When an Ga3≡N• dangling bond near the Si3N4/GaN(1-100) interface (at a depth of 0.8 Å in the GaN from interface 1) is calculated with HISS (remark: one site in one model; shallow levels aren't counted; the carrier is trapped on other atoms nearby), the stable defect charge at EF − EV = 0, with EV that of GaN is 1 e and the stable charge state at the CBM of GaN is -1 e.